First-principles data

[r²SCAN+D3(BJ)] As4O2SeS3 (P1): density = 3.976 g/cm³, mean distance to the nearest neighbour = 2.101 Å, lattice constant a = 4.389 Å, lattice constant b = 5.530 Å, lattice constant c = 8.876 Å, mean distance from S to its 2 nearest neighbours = 2.298 Å
[HSE06+D3] monoclinic HfTiZr₂S₆Se₂ (Cm): density = 4.586 g/cm³, mean distance to the nearest neighbour = 2.498 Å, lattice constant a = 12.13 Å, lattice constant b = 7.236 Å, lattice constant c = 8.708 Å, β of the conventional cell = 134.0 °
[r²SCAN+rVV10] trigonal HfV₄Se₁₀ (P-3m1): density = 6.087 g/cm³, mean distance to the nearest neighbour = 2.533 Å, lattice constant a = 3.502 Å, lattice constant c = 30.11 Å, mean distance from the V site to its 6 nearest neighbours = 2.512 Å
[r2SCAN] triclinic Hg₂Cd₂Se₂TeS (P1): density = 6.593 g/cm³, mean distance to the nearest neighbour = 2.623 Å, lattice constant a = 6.191 Å, lattice constant b = 6.198 Å, lattice constant c = 7.578 Å, mean distance from the Hg site to its 4 nearest neighbours = 2.696 Å
[r2SCAN] PtAg2Cu3 (P-6m2): density = 11.71 g/cm³, mean distance to the nearest neighbour = 2.688 Å, lattice constant a = 2.738 Å, lattice constant c = 13.13 Å, mean distance from the Ag site to its 12 nearest neighbours = 2.730 Å
[PBEsol] orthorhombic Mn₂WSi (Ama2): density = 11.09 g/cm³, mean distance to the nearest neighbour = 2.330 Å, lattice constant a = 4.549 Å, lattice constant b = 6.490 Å, lattice constant c = 6.528 Å, mean distance from Mn to its 14 nearest neighbours = 2.664 Å
[PBEsol] Y5Ge (C2/m): density = 4.894 g/cm³, mean distance to the nearest neighbour = 3.180 Å, lattice constant a = 6.377 Å, lattice constant b = 3.566 Å, lattice constant c = 15.59 Å, β of the conventional cell = 98.17 °
[r2SCAN] orthorhombic Fr₂TlIn₃Cl₆ (Amm2) (remark: doubtful: the cells may differ in a second way, such as a distortion that only some of them made, so their differences needn't come from the stated change): density = 4.450 g/cm³, mean distance to the nearest neighbour = 3.006 Å, lattice constant a = 6.474 Å, lattice constant b = 6.690 Å, lattice constant c = 20.81 Å, mean distance from Tl to its 6 nearest neighbours = 3.248 Å
[r²SCAN+rVV10] trigonal Ge₂SSe₂Te (P3m1): density = 5.506 g/cm³, mean distance to the nearest neighbour = 2.567 Å, lattice constant a = 3.576 Å, lattice constant c = 12.60 Å, mean distance from the Ge site to its 6 nearest neighbours = 2.600 Å
[r2SCAN] orthorhombic ZrS₂ (Pca2₁): density = 4.253 g/cm³, mean distance to the nearest neighbour = 2.540 Å, lattice constant a = 6.431 Å, lattice constant b = 6.105 Å, lattice constant c = 6.180 Å, mean distance from the Zr site to its 7 nearest neighbours = 2.633 Å [lab value: ZrS2 (C6 (CdI2 type), P-3m1): density = 3.87 g/cm³ (298 K)]
[r2SCAN] NaLi2V3O6 (Cm): density = 4.572 g/cm³, mean distance to the nearest neighbour = 2.004 Å, lattice constant a = 4.745 Å, lattice constant b = 8.218 Å, lattice constant c = 5.552 Å, β of the conventional cell = 106.5 °
[HSE06] tetragonal SrPdCl₄ (I4/mcm): density = 3.600 g/cm³, mean distance to the nearest neighbour = 2.434 Å, lattice constant a = 7.020 Å, lattice constant c = 12.57 Å, mean distance from Pd to its 4 nearest neighbours = 2.316 Å
[r2SCAN] Sr3La3AlGa2Si3 (C2): density = 4.546 g/cm³, mean distance to the nearest neighbour = 2.908 Å, lattice constant a = 9.581 Å, lattice constant b = 11.55 Å, lattice constant c = 6.284 Å, β of the conventional cell = 102.3 °
[PBEsol] hexagonal HfMgB₄ (P6/mmm), 1 + 1 superlattice: density = 7.008 g/cm³, mean distance to the nearest neighbour = 2.028 Å, lattice constant a = 3.101 Å, lattice constant c = 7.001 Å, mean distance from Mg to its 12 nearest neighbours = 2.530 Å, mean distance from Hf to its 12 nearest neighbours = 2.478 Å
[r2SCAN] monoclinic Lu₃GaC₂F₄ (Cm) (remark: doubtful: two programs disagree under PBEsol): density = 7.892 g/cm³, lattice constant a = 14.54 Å, β of the conventional cell = 100.1 °
[PBEsol] CuInO2 (Pna21): density = 6.217 g/cm³, mean distance to the nearest neighbour = 1.925 Å, lattice constant a = 6.041 Å, lattice constant b = 6.665 Å, lattice constant c = 5.582 Å, mean distance from the In site to its 4 nearest neighbours = 2.095 Å
[r2SCAN] AlYPd2 (P4/mmm): density = 7.798 g/cm³, mean distance to the nearest neighbour = 2.753 Å, lattice constant a = 3.155 Å, lattice constant c = 7.030 Å, mean distance from the Al site to its 8 nearest neighbours = 2.654 Å
[r2SCAN] hexagonal ordered Zr₀.₅Ti₀.₅B₂ (P6/mmm), 2 + 2 superlattice: density = 5.372 g/cm³, mean distance to the nearest neighbour = 2.012 Å, lattice constant a = 3.096 Å, lattice constant c = 13.58 Å, mean distance from Ti to its 12 nearest neighbours = 2.392 Å, mean distance from Zr to its 12 nearest neighbours = 2.540 Å
[r2SCAN] cubic BeO (F-43m), +2% biaxial strain in the (110) plane: density = 2.928 g/cm³, mean distance to the nearest neighbour = 1.652 Å, shortest distance from O to its first shell of neighbours = 1.652 Å, longest distance from O to its first shell of neighbours = 1.677 Å, strain normal to the (110) plane = -0.704 % [lab value: unstrained BeO (P63mc): density = 3.025 g/cm³ (given as specific gravity)]
[r2SCAN] MgYAg2Si2 (P-3m1): density = 5.687 g/cm³, mean distance to the nearest neighbour = 2.670 Å, lattice constant a = 4.336 Å, lattice constant c = 6.906 Å, mean distance from the Ag site to its 3 nearest neighbours = 2.541 Å
[r2SCAN] orthorhombic ZnPd₂Al₄ (Cmmm): density = 5.900 g/cm³, mean distance to the nearest neighbour = 2.581 Å, lattice constant a = 6.178 Å, lattice constant b = 8.446 Å, lattice constant c = 4.166 Å, mean distance from the Zn site to its 12 nearest neighbours = 2.748 Å
[HSE06] PbZn3TeSSe2 (Cm): density = 5.710 g/cm³, mean distance to the nearest neighbour = 2.510 Å, lattice constant a = 8.154 Å, lattice constant b = 8.561 Å, lattice constant c = 6.059 Å, β of the conventional cell = 97.53 °
[r2SCAN] HfZrMn2Fe2P4 (C222): density = 8.001 g/cm³, mean distance to the nearest neighbour = 2.322 Å, lattice constant a = 5.340 Å, lattice constant b = 8.960 Å, lattice constant c = 5.337 Å, mean distance from Zr to its 16 nearest neighbours = 2.920 Å
[r2SCAN] orthorhombic CuPS (Pmn2₁): density = 4.345 g/cm³, mean distance to the nearest neighbour = 2.148 Å, lattice constant a = 3.446 Å, lattice constant b = 4.880 Å, lattice constant c = 5.753 Å, mean distance from the S site to its 4 nearest neighbours = 2.378 Å
[r2SCAN] Al4PAs2Sb (I-4): density = 3.589 g/cm³, mean distance to the nearest neighbour = 2.448 Å, lattice constant a = 5.751 Å, lattice constant c = 11.48 Å, mean distance from the Al site to its 4 nearest neighbours = 2.492 Å
[r2SCAN] orthorhombic Hg₃Zn₂Al (Cmmm): density = 10.61 g/cm³, mean distance to the nearest neighbour = 2.768 Å, lattice constant a = 5.560 Å, lattice constant c = 2.768 Å, mean distance from the Hg site to its 8 nearest neighbours = 2.930 Å
[HSE06+D3] rhombohedral Ca₃AtI₅ (R3): density = 4.169 g/cm³, mean distance to the nearest neighbour = 3.153 Å, lattice constant a = 7.846 Å, lattice constant c = 21.62 Å, mean distance from At to its 3 nearest neighbours = 3.228 Å, mean distance from I to its 3 nearest neighbours = 3.145 Å
[r2SCAN] hexagonal MoZr₃Nb₂N₆ (P-6m2): density = 7.919 g/cm³, mean distance to the nearest neighbour = 2.217 Å, lattice constant a = 3.041 Å, lattice constant c = 16.74 Å, mean distance from the Mo site to its 6 nearest neighbours = 2.177 Å
[r2SCAN] tetragonal LuTaO₄ (I4₁/a): density = 9.803 g/cm³, lattice constant a = 5.134 Å, lattice constant c = 10.79 Å, mean distance from Ta to its 4 nearest neighbours = 1.880 Å [lab value: LuTaO4 (phase not stated): density = 9.75 g/cm³]
[HSE06] rhombohedral Zn₃MoO₆ (R-3): density = 5.844 g/cm³, mean distance to the nearest neighbour = 1.925 Å, lattice constant a = 8.652 Å, lattice constant c = 10.21 Å, mean distance from the Zn site to its 6 nearest neighbours = 2.145 Å
[PBEsol] rhombohedral SnIrF₆ (R-3): density = 5.878 g/cm³, mean distance to the nearest neighbour = 2.001 Å, lattice constant c = 14.93 Å
[r2SCAN] orthorhombic Ga₄NP₂As (Pmm2): density = 4.891 g/cm³, mean distance to the nearest neighbour = 2.175 Å, lattice constant a = 3.727 Å, lattice constant b = 7.523 Å, lattice constant c = 5.204 Å, mean distance from Ga to its nearest neighbour = 2.101 Å